First-principles data

Task: estimate the r2SCAN+rVV10 result for the reaction O-H* + Hf(OtBu)4 → O-Hf(OtBu)3* + tBuOH (Hf(OtBu)4 = tetrakis(tert-butoxo)hafnium) on amorphous HfO2 surface with an OH density of 6.7 nm⁻² (2.39 nm² cell) (remark: includes a surface proton's move; one patch of a glass that a learned potential made).
Answer: length of the new Hf-O bond in the product 2.17 Å

Task: estimate the r2SCAN+rVV10 result for the reaction HfCp(NMe2)3 → Hf(C5H5)(NMe2)2* + NMe2* (opening one of the surface's Si-O bonds; HfCp(NMe2)3 = (cyclopentadienyl)tris(dimethylamido)hafnium) on a-SiO2 (F coverage: 4.1 nm⁻²) (1.45 nm² cell) (remark: one patch of a glass that a learned potential made; the slab has a lower form).
Answer: length of the new Hf-O bond in the product 2.01 Å and length of the new N-Si bond in the product 1.68 Å